Simulation summary

* La$_{3}$Pt$_{3}$In$_{2}$Ga (Amm2, No. 38): rev-vdW-DF2 (remark: doubtful: it includes the strain energy of another functional's geometry) energy of mixing from LaPtIn and LaPtGa in the P-62m structure 0.496 meV/atom